Calculated properties

compound & space group & system & experiment & method & remark & surface energy γ [J/m²] \\
\hline
2H-ZnSe(10$\bar{1}$0) slab & - & 3.5-Å-thick slab & ZnSe (F-43m): surface energy = 0.6 J/m² ((110) face, fracture energy, fracture experiments) & CHGNet 0.3.0 (machine-learned potential) & - & 0.18 \\
monoclinic KO$_3$Cl(0 1 0) slab & #11 & 11.2-Å-thick slab & - & MACE-MPA-0 (machine-learned potential) & - & 0.29 \\
Re(10$\bar{1}$1) slab & #194 & 8.7-Å-thick slab & - & PBE & - & 3.17 \\
ordered Sn$_{0.5}$Ge$_{0.5}$N(0 1 0) slab & #46 & 7.8-Å-thick slab & - & PET-OMat-S (machine-learned potential) & - & 0.93 \\
face-centered cubic Ag(1 1 1) slab & - & 7.2-Å-thick slab & Ag (Fm-3m): mean surface energy = 1.13 J/m² (solid-vapor) & PBE & - & 0.77 \\
TiMoN(1 1 0) slab & #109 & 7.4-Å-thick slab & - & optB88-vdW & doubtful: it includes the strain energy of another functional's geometry & 2.96 \\
Ba$_2$N(11$\bar{2}$0) slab & #166 & 6.0-Å-thick slab & - & PBEsol & - & 0.64 \\
MgZn$_5$O$_6$(10$\bar{1}$0) slab & #157 & 9.7-Å-thick slab & - & rigid-ion Morse (force field) & - & 1.28 \\